Calculated properties

r²SCAN+rVV10 predicts that AsGeP4Ru6Ti6 (space group P-62m, #189) has an E_form of -0.99 eV per atom.
r²SCAN+rVV10 predicts that NiS2Zr (space group P3m1, #156) has a net spin moment of 0.00 μ_B/atom.
DFT (r2SCAN) predicts that Pb2S4Th (space group I-42d, #122) has a modulus of rigidity (G) of 15 GPa and a Young's modulus of elasticity of 43 GPa.
hybrid DFT (HSE06) gives HfO8Pt2Zn2 (space group Pnnm, #58) a calculated band gap of 2.86 eV.
DFT (r2SCAN) gives Bi7H2Ta (space group P-3, #147) a net spin moment of 0.00 μ_B/atom.
hybrid DFT (HSE06) gives BeI12Y6 (space group P-1, #2) a calculated band gap of 0.68 eV.
DFT (r2SCAN) gives Li2N4Nb3 (space group R-3m, #166) a modulus of rigidity (G) of 131 GPa and a Young's modulus of elasticity of 321 GPa.
r²SCANh, of the electrons alone, at long wavelengths predicts that ordered Sr0.5Ca0.5TaNbO6 (space group P21, #4) has a birefringence δ of 0.207 and an optical refractive index of 2.118.
r²SCAN+rVV10 gives HfO6Te2 (space group P21/c, #14) an E_form of -2.02 eV per atom.
r²SCAN, for the best-conducting or the mean polarisation predicts that Ba4Bi3O12Sn (space group Im-3m, #229) has a lowest plasmon energy (best-conducting or mean polarization) of 1.54 eV.
hybrid DFT (HSE06) predicts that irarsite (IrAsS) (space group P213) (temperature: 300) has a lattice thermal conductivity along the most conductive direction at 300 K from the Boltzmann transport equation with HSE06 of 46.35 W m⁻¹ K⁻¹, an isotopically pure mean κL at 300 K (HSE06, BTE) of 46.94 W m⁻¹ K⁻¹, a four-phonon scattering fraction for heat-carrying phonons at 300 K (BTE, HSE06) of 1.8 %, a cutoff MFP giving half of the total lattice thermal conductivity at 300 K by the BTE with the HSE06 hybrid functional of 238.7 nm, an a-axis lattice thermal conductivity at 300 K (BTE, HSE06) of 46.35 W m⁻¹ K⁻¹ and a HSE06-BTE κl ∥ b at 300 K of 46.35 W m⁻¹ K⁻¹.
DFT (r2SCAN) predicts that B4V3 (space group P42/nmc, #137) has a ħω_p (r²SCAN) of 3.85 eV, a line resistivity at 8 nm linewidth and 300 K (square cross-section, r2SCAN) of 28.0 μΩ·cm, a phonon-limited resistivity at 77 K from the Ziman formula (r2SCAN) of 0.49 μΩ·cm, a r2SCAN Drude scattering time τ at 300 K of 23.6 fs, a phonon-limited temperature coefficient of resistivity α (300 K) of 0.495 % per K and a r2SCAN electrical resistivity anisotropy ratio (max/min) of 1.49.